First-principles data

formula, symmetry, system, method, remark, result
Au at an Ni site in a-Zr61Ni39, -, site-averaged, r²SCAN, a learned potential made the glass, net Bader charge of Au -1.68 e; V_B(Au) 24.5 Å^3; Au magmom 0.0 Bohr magnetons; nearest-neighbor distance of Au 2.60 angstrom
ordered Hf0.5Zr0.5O2, Pc, "gold replacing hafnium (Au_{Hf}), polar orthorhombic phase, Hf and Zr in alternate (001) planes, charge -1, atom: Au with 4 O at 2.00 to 2.08 Å, part of the defect", r²SCAN, -, net Bader charge on Au in the ground state 1.17 e
one gold atom on an unsupported 1H-TaS2 monolayer with a pair of sulfur vacancies stacked directly above one another in the two faces, -, relaxed adsorption geometry, rev-vdW-DF2, -, net Bader charge of Au -0.56 e; Hirshfeld moment on Au 0.00 Bohr magnetons; total spin moment M_tot 0 Bohr magnetons; nearest-neighbor Au–Ta distance 2.70 angstrom
"single Au atom on a freestanding h-BN sheet, one layer thick, with one B atom removed", -, relaxed adsorption geometry, r2SCAN+rVV10, -, net Bader charge of Au 0.75 e; Hirshfeld moment on Au 0.79 Bohr magnetons; total spin moment M_tot 2 Bohr magnetons; nearest-neighbor Au–N distance 2.03 angstrom
CoSi2, Fm-3m, "Au migration by the vacancy mechanism, on Si's site, paired with a vacancy of Si", r²SCAN, -, net Bader charge of the Au atom in the transition state -0.83 e; Au magnetic moment at the saddle point 0.0 Bohr magnetons; V_rel (saddle point) -2.0 Å^3; closest Au-Si contact in the saddle-point configuration 2.45 angstrom; closest Au-Co contact in the saddle-point configuration 2.54 angstrom
one Au atom on free-standing graphene with a four-atom hole (one C and its three neighbours) whose 6 rim atoms each carry one H, -, where it lands, r2SCAN+rVV10, -, net Bader charge of Au -0.08 e; Hirshfeld moment on Au 0.10 Bohr magnetons; total spin moment M_tot 1 Bohr magnetons; nearest-neighbor Au–C distance 2.09 angstrom
TiAlN2, I4_1/amd, "Au_{i} migration, atomically ordered alloy", r²SCAN, -, net Bader charge of the Au atom in the transition state -0.17 e; Au magnetic moment at the saddle point 0.0 Bohr magnetons; V_rel (saddle point) 31.3 Å^3; closest Au-N contact in the saddle-point configuration 1.89 angstrom; closest Au-Al contact in the saddle-point configuration 2.13 angstrom; closest Au-Ti contact in the saddle-point configuration 2.25 angstrom
lone gold adatom on suspended monolayer 1H-WS2 with one oxygen dopant replacing an S atom of the upper face, -, landing site when arriving from above, r2SCAN+rVV10, -, net Bader charge of Au 0.02 e; Hirshfeld moment on Au 0.72 Bohr magnetons; total spin moment M_tot 1 Bohr magnetons; nearest-neighbor Au–O distance 2.34 angstrom